HF-mediated Al–Sb bond scission in the AlSb model cluster Al(OH)₂(H₂O)-SbH₂ in water, 3 additional explicit H₂O, etchant at 1 mol L⁻¹, path starting with binding of the new group at the metal center; ωB97M-V/SMD//B3LYP-D4 (remark: this method missed its lab check; the metal has fewer neighbors than in many solids, so may react far more easily than its film; the metal may hold too few waters; ωB97M-V's barriers on metals are below measured ones); thermal enthalpy correction to ΔG‡ (excluding ZPE) at 25 °C -0.4 kJ/mol; entropic component of the activation free energy (−TΔS, 25 °C) 2.1 kJ/mol